DFT results

1. Cu3AgCd2Si2S4Te4 (C2): HSE06 mean Cu–neighbor distance (4 nearest neighbors) 2.487 Å, mean Ag–neighbor distance (4 nearest neighbors) 2.646 Å
2. CuAgZnSiS2Te2 (C2): HSE06 mean Cu–neighbor distance (4 nearest neighbors) 2.470 Å, mean Ag–neighbor distance (4 nearest neighbors) 2.647 Å
3. Zn2CuAl2Te6 (P1, triclinic): r2SCAN mean Cu–neighbor distance (4 nearest neighbors) 2.572 Å